First-principles data

Ba4Pt3Cu in Pmm2 by r2SCAN meta-GGA → atomic volume 30 A^3/atom
Zr<sub>3</sub>TiN in C2/m, monoclinic by r2SCAN meta-GGA → atomic volume 18 A^3/atom
Sr<sub>2</sub>Ca<sub>7</sub>Mg<sub>2</sub> in C2/m, monoclinic by r2SCAN meta-GGA → atomic volume 42 A^3/atom
Cr<sub>4</sub>V<sub>2</sub>O<sub>9</sub> in P-3c1, trigonal by r²SCAN+U → atomic volume 10 A^3/atom
PdGe<sub>12</sub>Si<sub>16</sub>P<sub>3</sub> in P1, triclinic by r2SCAN meta-GGA → atomic volume 21 A^3/atom
Cs3Rb2NpO6 in C2/m by r2SCAN meta-GGA → atomic volume 22 A^3/atom
Sc<sub>2</sub>MgIr<sub>4</sub>Al in P4/mmm, tetragonal by r2SCAN meta-GGA → atomic volume 15 A^3/atom
Y2Rh3CuSi4 in P-4m2 by r2SCAN meta-GGA → atomic volume 16 A^3/atom